Calculated properties

1. Ti2VNi3 (R-3m), uniaxially strained by -2% along [1-100]: DFT-r2SCAN mean density of states in a window of roughly ±0.2 eV centred on E_F 1.241 states/eV per atom, energy difference ΔE with respect to the unstrained lattice 3.960 meV per atom, axial stress under uniaxial loading (tensile positive) -5.014 GPa